V4N [Pm-3m, no. 221] | DFT-PBEsol | volume 11.8 Å^3/atom